SrBiSbSnO6 (R3) | MACE-MPA-0 (machine-learned potential) (remark: doubtful: the cell is unstable against strain in DFT) | C44 2.99 GPa | Poisson's ratio (Voigt–Reuss–Hill average) 0.363 | vL (polycrystal) 2.582 km/s | transverse sound velocity vt of the polycrystalline aggregate 1.199 km/s | Debye characteristic temperature from elastic data 155.6 K
BaLaAuO4 (I4mm), on the lattice of BaLaCuO4 | OFR2 | near-Fermi-level density of states (DOS, window half-width ≈ 0.2 eV) 0.310 states/eV per atom
cubic SnIrHf (F-43m) | r2SCAN | formation energy per atom -0.82 eV/atom
orthorhombic CaLi2Cl2Br2 (Cmmm) | PET-MAD-S 1.6 (machine-learned potential) | min. optical phonon freq. at Γ (imag. as negative) -113.3 cm^-1
monoclinic ZnCu2GeSeSTe2 (Cm), keeping the Cu2ZnSiSeSTe2 lattice | PBEsol | min. optical phonon freq. at Γ (imag. as negative) 48.54 cm^-1
BaCu2Al (R-3m), +0.75% uniaxial strain along [0001] | optB86b-vdW | theoretical bandgap energy 0.00 eV
half-Heusler LiZnAs (F-43m), at 1.5 GPa | r2SCAN | unit-cell parameter a 5.859 Å | density 4.862 g/cm^3 | avg. NN distance rNN 2.537 Å | smallest first-neighbour distance of lithium 2.537 Å | distance from Li to its farthest first-shell neighbor 2.537 Å | volume strain εV -2.344 %; vs observed: LiZnAs (zincblende, F-43m) at ambient pressure: density 4.58 g/cm³; LiZnAs (C1, F-43m) at ambient pressure: a = 5.91 Å
hexagonal WSi2 (P6_222), +1% biaxial strain parallel to (10-10) | B3PW91 | theoretical bandgap energy 0.87 eV; vs observed: WSi2 (hexagonal, P6222): band gap 0.4 eV (film, thermal gap from intrinsic region above 800 K, metastable phase, sheet resistivity vs temperature)
tetragonal ZnBeS2 (P-4m2), +3% [001] uniaxial strain, lateral dimensions fixed | r2SCAN | theoretical bandgap energy 3.50 eV
orthorhombic HgCdSeTe (I2_12_12_1) | HSE06 | theoretical minimum direct band gap 0.558 eV
VNi (P21/m) | HSE06 | near-Fermi-level density of states (DOS, window half-width ≈ 0.2 eV) 0.787 states/eV per atom | average vF 3.734 10⁵ m/s | G_Hill 92.07 GPa | VRH Young's modulus 243.3 GPa | Poisson's ratio (Voigt–Reuss–Hill average) 0.321 | vL (polycrystal) 6.654 km/s
orthorhombic AuLaTe2 (Pnnm) | r2SCAN | formation energy per atom -1.15 eV/atom